First-principles data

| Formula | Space group | Case | Method | Remark | Result |
|---|---|---|---|---|---|
| (0001)-oriented rhombohedral Nb3W surface | R-3m, No. 166 | 3.7 Å thick film | SCAN+rVV10 | doubtful: it includes the strain energy of another functional's geometry | E_surf 3.00 J/m^2 |
| trigonal TiMo2Si2C5 | P3m1, No. 156 | neutral C-site vacancy (site 1 of 5), 40-site supercell, all Δμ = 0 relative to the elemental phases | DFT (PBEsol) | - | defect formation enthalpy ΔHf 0.50 eV |
| tetragonal Ta2VRh | P42/mmc, No. 131 | - | DFT (PBEsol) | - | electronic density of states near the Fermi level (within about 0.4 eV) 0.879 states/eV per atom |
| hexagonal Ti6CoGa2 | P-62m, No. 189 | - | DFT-LDA | - | electronic density of states near the Fermi level (within about 0.4 eV) 1.240 states/eV per atom |
| KVSe2 | P63/mmc | (11-20) surface, 3.5 Å film | WC | doubtful: the cells may differ in a second way, such as a distortion that only some of them made, so their differences needn't come from the stated change | electron work function 3.41 eV |
| ZrNiGe | P63mc | (10-10) surface, 14.1 Å film | HSEsol | - | calculated energy band gap 0.00 eV |
| tetragonal NbVAl6 | P4/mmm, No. 123 | substitutional Ti on the vanadium site, 1 in every 4 substituted | DFT (PBEsol) | - | electronic density of states near the Fermi level (within about 0.4 eV) 0.265 states/eV per atom |
| NaIBr2 | P63/mmc | (11-20) surface, 11.5 Å film | DFT-LDA | - | electron affinity (EA) 4.80 eV |